Computed values

| formula | system | theory | remark | soft-mode frequency ωs in the a direction [1/cm] | frequency of the soft mode polarized along b [1/cm] | wavenumber of the soft transverse optical phonon polarised along c [1/cm] | fraction of the a-axis ionic permittivity due to the soft mode | ratio of the soft-mode dielectric strength to the ionic permittivity along b | soft-mode fraction of the ionic dielectric tensor component ε_ion,cc |
|---|---|---|---|---|---|---|---|---|---|
| SrTiO₃-based perovskite alloy with 1 Mg on the Ti sublattice and 2 La on the Sr sublattice per 8 formula units | zero-stress geometry in P1, lowest-energy atomic arrangement found, axes chosen so that apc ≤ bpc ≤ cpc | PBEsol | the same calculation in r2SCAN+rVV10 missed its lab check; functionals disagree on how polar it is; the cell is polar, so this may be a frozen ferroelectric's response; omits the quantum motion that keeps real SrTiO3 non-polar | 96 | 96 | 43 | 0.11 | 0.41 | 0.12 |
| rutile TiO2 with 2 In for Ti and 1 W for Ti in 8 formula units | lowest arrangement found, stress-free, space group Imm2, the ideal rutile cell's axes a ≤ b | LDA | the same calculation in r2SCAN+rVV10 missed its lab check; the cell is polar, so this may be a frozen ferroelectric's response; undoped rutile TiO2 comes out much too soft | 66 | 66 | 69 | 0.59 | 0.59 | 0.29 |
| CaTiO₃ perovskite (1 Ca_Ti + 1 O vacancy per 8 f.u.) | zero-stress geometry in P1, lowest-energy atomic arrangement found, axes chosen so that apc ≤ bpc ≤ cpc | PBEsol | the same calculation in r2SCAN+rVV10 missed its lab check; the cell is polar, so this may be a frozen ferroelectric's response | 58 | 195 | 99 | 0.20 | 0.09 | 0.20 |
| SrTiO₃ with the perovskite structure | (110) film clamped to the lattice of BaSnO3, space group Cc, pseudocubic axes a ≤ b | r2SCAN+rVV10 | this method missed its lab check; the cell is polar, so this may be a frozen ferroelectric's response; r2SCAN+rVV10 missed a lab check of how strain shifts anatase's soft mode; omits the quantum motion that keeps real SrTiO3 non-polar | 87 | 87 | 87 | 0.18 | 0.18 | 0.30 |
| a (110) superlattice of rock-salt MgO and BeO | 4 and 2 cation planes in turn, stress-free, space group P21, pseudocubic axes a ≤ b | PBEsol | the same calculation in r2SCAN+rVV10 missed its lab check | 181 | 309 | 236 | 0.30 | 0.10 | 0.12 |
| a (110) superlattice of rutile TiO2 and SnO2 | 3 and 1 cation planes in turn, stress-free, space group P1, the ideal rutile cell's axes a ≤ b | r2SCAN+rVV10 | this method missed its lab check; the rutile cell can't hold a distortion that may lower it; the cell is polar, so this may be a frozen ferroelectric's response; undoped rutile TiO2 comes out much too soft | 194 | 208 | 36 | 0.23 | 0.41 | 0.41 |
| SrTiO₃–SrHfO₃ perovskite superlattice with (111) orientation | alternating slabs of 3 and 1 cation planes, no applied stress, P1̄, pseudocubic basis (a ≤ b ≤ c) | PBEsol | the same calculation in r2SCAN+rVV10 missed its lab check; omits the quantum motion that keeps real SrTiO3 non-polar | 52 | 52 | 52 | 0.14 | 0.88 | 0.44 |
| nitrogen- and fluorine-doped TiO₂ anatase (1 N and 1 F in place of oxygen in 16 formula units) | stress-free orthorhombic cell (Pmm2), most stable ordering examined, axes of the anatase prototype with a ≤ b | PBEsol | the same calculation in r2SCAN+rVV10 missed its lab check | 237 | 166 | 321 | 0.62 | 0.12 | 0.63 |
| Ruddlesden-Popper Ca3Ti2O7 | (001) film at +2% biaxial strain, space group Cmc21, the ideal Ruddlesden-Popper cell's axes a ≤ b | r2SCAN+rVV10 | this method missed its lab check; the cell is polar, so this may be a frozen ferroelectric's response; r2SCAN+rVV10 missed a lab check of how strain shifts anatase's soft mode | 127 | 127 | 211 | 0.13 | 0.13 | 0.16 |
| SrSnO₃ with the perovskite structure | orthorhombic Pnma film, (001) epitaxy, isotropic in-plane strain +3%, pseudocubic axes b ≥ a | r2SCAN+rVV10 | this method missed its lab check; r2SCAN+rVV10 missed a lab check of how strain shifts anatase's soft mode | 133 | 133 | 133 | 0.25 | 0.25 | 0.45 |
| SrTiO₃–LaScO₃ perovskite superlattice with (110) orientation | alternating 1 and 1 cation layers, zero stress, space group P21, pseudocubic axes with a ≤ b | LDA | the same calculation in r2SCAN+rVV10 missed its lab check; the cell is polar, so this may be a frozen ferroelectric's response; omits the quantum motion that keeps real SrTiO3 non-polar | 98 | 151 | 143 | 0.18 | 0.34 | 0.47 |
| SrTiO₃-based perovskite alloy with 1 La on the Sr sublattice and 1 Ga on the Ti sublattice per 8 formula units | P1, one SQS, σij = 0, pseudocubic frame with a ≤ b ≤ c | r2SCAN+rVV10 | this method missed its lab check; functionals disagree on how polar it is; the cell is polar, so this may be a frozen ferroelectric's response; its symmetry isn't settled; omits the quantum motion that keeps real SrTiO3 non-polar | 75 | 38 | 38 | 0.12 | 0.17 | 0.20 |